Calculated properties

| Compound | Symmetry | Theory | Remark | Formation energy [eV/atom] |
|---|---|---|---|---|
| As1 Mn1 O3 | I4mm, tetragonal | GGA-PBE | doubtful: it includes the strain energy of another functional's geometry | -1.1 |
| Be2 C1 Li2 S1 | P4mm, tetragonal | LDA | - | -0.5 |